Calculations on the reaction Zr(OCH3)3* + F* + CH3OH(g) → Zr(OCH3)4* + HF(g) at a top Zr atom (originally bonded to 6 F) on non-crystalline ZrF4 (in-plane supercell area: 1.39 nm2) with ωB97M-V//r²SCAN+rVV10 (remark: not checked against measurements; a state may be metastable; one site of one small amorphous model) yield a reaction energy ΔE for taking up the ligand of 0.66 eV.
Calculations on the reaction Si(SCH3)2* + CH3SH(g) → Si(SCH3)3* + H* (on O) at a top Si atom (originally bonded to 4 O) on amorphous SiO2 with 1.4 free OH per nm² (in-plane supercell area: 1.45 nm2) with HSE06-D3(BJ)//r²SCAN+rVV10 (remark: not checked against measurements; a state is an ion pair, not a neutral adsorbed molecule; a state may be metastable; another Si also takes a fifth neighbour, which the equation doesn't show; one patch of a glass that a learned potential made; the site is in a strained three-membered ring; the surface is metastable, as it has a lower form) yield a reaction energy ΔE for taking up the ligand of -0.53 eV.
Calculations on the reaction Al(acnac)* + F* + Hacnac(g) → Al(acnac)2* + HF(g) (acnac = 4-iminopent-2-en-2-olate) at the added Al atom (originally bonded to 5 F) on α-AlF3 (01-12) surface with one additional AlF3 unit on it (in-plane supercell area: 1.92 nm2) with HSE06-D3(BJ)//r²SCAN+rVV10 (remark: not checked against measurements; a state may be metastable) yield a reaction energy ΔE for taking up the ligand of -0.61 eV.
With r²SCAN+rVV10, we obtain for the reaction Hf(NMe2)2* + F* + Ga(NMe2)3(g) → Hf(NMe2)3* + GaF(NMe2)2(g) at a top Hf atom (originally bonded to 6 F; already out on the surface, 6.3 Å from its lattice site) on m-HfO2(-111) fluorinated to 18.3 F per nm² (restructured surface, 1.31 nm² supercell) (remark: not checked against measurements; includes a rearrangement of the surface; the last uptake includes an O atom's return to its site; the surface has many rebuilt forms, and lower ones may exist; the surface is metastable, as it has a lower form) a reaction energy ΔE for taking up the ligand of 0.72 eV.
With ωB97M-V//r²SCAN+rVV10, we obtain for the reaction Sn* + F* + Zn(C2H5)2(g) → Sn(C2H5)* + ZnF(C2H5)(g) at a top Sn atom (originally bonded to 6 F) on SnF4(001) (in-plane supercell area: 1.65 nm2) (remark: not checked against measurements) a reaction energy ΔE for taking up the ligand of -1.36 eV.
With RPBE//r²SCAN+rVV10, we obtain for the reaction Ga(acnac)* + F* + Hacnac(g) → Ga(acnac)2* + HF(g) (acnac = 4-iminopent-2-en-2-olate) at a top Ga atom (originally bonded to 5 F) on GaF3(01-12) surface at its five-coordinated site (in-plane supercell area: 2.01 nm2) (remark: not checked against measurements; a state may be metastable) a reaction energy ΔE for taking up the ligand of 2.23 eV.
With r²SCAN+rVV10, we obtain for the reaction Ni(HCOO)* + F* + HCOOH(g) → Ni(HCOO)2* + HF(g) at a top Ni atom (originally bonded to 5 F) on NiF2(110) (in-plane supercell area: 1.20 nm2) (remark: not checked against measurements) a reaction energy ΔE for taking up the ligand of -0.39 eV.
With RPBE//r²SCAN+rVV10, we obtain for the reaction Mn* + Cl* + CH3SH(g) → Mn(SCH3)* + HCl(g) at a top Mn atom (originally bonded to 5 Cl) on MnCl2(10-14) (1.58 nm² cell) (remark: not checked against measurements) a reaction energy ΔE for taking up the ligand of 0.57 eV.
Calculations on the reaction Cu* + Cl* + CF3COOH(g) → Cu(CF3COO)* + HCl(g) at a top Cu atom (originally bonded to 3 Cl) on CuCl(110) (1.60 nm² cell) with HSE06-D3(BJ)//r²SCAN+rVV10 (remark: not checked against measurements; the whole slab distorted, so it may not be the real surface) yield a reaction energy ΔE for taking up the ligand of 1.04 eV.
With ωB97M-V//r²SCAN+rVV10, we obtain for the reaction Ba* + F* + HNMe2(g) → Ba(NMe2)* + HF(g) at a top Ba atom (originally bonded to 7 F) on BaF2(111) (in-plane supercell area: 1.48 nm2) (remark: not checked against measurements) a reaction energy ΔE for taking up the ligand of 2.22 eV.
Calculations on the reaction Zr(OCH3)3* + F* + Si(CH3)3(OCH3)(g) → Zr(OCH3)4* + SiF(CH3)3(g) at the added Zr atom (originally bonded to 6 F) on β-ZrF4(100) with one extra ZrF4 unit (in-plane supercell area: 1.54 nm2) with r²SCAN+rVV10 (remark: not checked against measurements) yield a reaction energy ΔE for taking up the ligand of -0.26 eV.
Calculations on the reaction Sc* + F* + H(Me2amd)(g) → Sc(Me2amd)* + HF(g) (Me2amd = N,N'-dimethylacetamidinate) at a top Sc atom (originally bonded to 6 F) on ScF3(100) at its sixfold site (1.62 nm² cell) with rev-vdW-DF2//r²SCAN+rVV10 (remark: not checked against measurements) yield a reaction energy ΔE for taking up the ligand of -0.08 eV.